First-principles data

Crystal; Symmetry; Method; Difference between the lowest direct and fundamental band gaps (E_dir − Eg) in DD-r2SCANH [eV]
KSc2InSe4; P2/m; DD-r²SCANH with spin-orbit coupling; 0.17
BaAgAs; P63/mmc; DD-r²SCANH with spin-orbit coupling; 0.02
NaGaSe2S2; P1; DD-r²SCANH with spin-orbit coupling; 0.21
AgIn5Se8; P-42m; DD-r²SCANH with spin-orbit coupling; 0.06
BaCuSeF; P4/nmm; DD-r²SCANH with spin-orbit coupling; 0.00
β-vanadium pentoxide; P21/m; DD-r²SCANH; 0.32
Li5AlS4; Pmmn; DD-r²SCANH; 0.00
CsAu3S2; Cmcm; DD-r²SCANH with spin-orbit coupling; 0.28